Simulation summary

Crystal, Symmetry, System, Theory, Remark, Result
cubic copper, Fm-3m, "random distribution of interstitial oxygen, mean over directions with stationary atoms, 2.9 defects for every 100 sites of the host lattice", r²SCAN + Kubo-Greenwood on PBEsol geometries, not checked against measurements, residual resistivity 18.7 μΩ cm; residual resistivity per defect concentration 6.5 μΩ cm per % of sites
amorphous silicon oxyfluoride (SiOF) whose F atomic fraction is 7% (represented by Si36F8O68), -, "reaction Si-F + HCl → Si-Cl + HF of one molecule with one Si-F bond, single representative bond, r = 1.58 Å, attacked Si: r(Si-F) = 1.58 Å, r(Si-O) = 1.60/1.60/1.62 Å, leaving F: bound to 1 Si", r²SCAN+rVV10, the glass is a bond-switching model, "zero-point correction to the energy of the molecule beside the bond before it reacts (relative to the free gas and the empty glass) 0.04 eV; zero-point correction to the transition-state energy (relative to the free gas and the empty glass) 0.01 eV; zero-point correction to the reaction energy (from the free gas and the empty glass, with the by-product removed to the gas) 0.03 eV"
OH-terminated amorphous SiO2 (4.1 OH nm⁻²), -, "(2,4-dimethylpentadienyl)(ethylcyclopentadienyl)ruthenium adsorbed on a full inhibitor layer of butylphosphonic acid (bound by BuPO3H2 + OH* → PC4H10O3* + H2O; 3.4 per nm²), 1.45 nm² supercell", transition-state theory on optB88-vdW//r²SCAN+rVV10, not checked against measurements; one patch of a glass that a learned potential made; the slab has a lower form; with estimated vibrations, Arrhenius activation energy of molecular desorption (250 °C) 0.96 eV; log10 of the rate constant of molecular desorption in s⁻¹ (150 °C) 7.4; log10 of the rate constant of molecular desorption in s⁻¹ (250 °C) 9.6; log10 of the rate constant of molecular desorption in s⁻¹ (350 °C) 11.1
"amorphous multicomponent oxide with In, Ga and Zn cations in a mole ratio of 1:3:6", -, "Ga atom (bonded to 4 O; 3.94 Å from the defect) at an O vacancy holding two H (charge 0; as two H on metals; the missing O was bonded to 1 Ga and 3 Zn; nearest metals Ga at 1.9 Å, Zn at 2.0 Å, Zn at 2.0 Å, Zn at 2.3 Å and Ga at 3.4 Å)", r2SCAN, not checked against measurements; a learned potential made the glass; with the core hole its sign may differ, initial-state Ga 1s binding-energy shift (relative to its element's mean in the defect-free film) 0.13 eV; initial-state Ga 1s binding-energy shift (relative to the same atom without the defect) 0.03 eV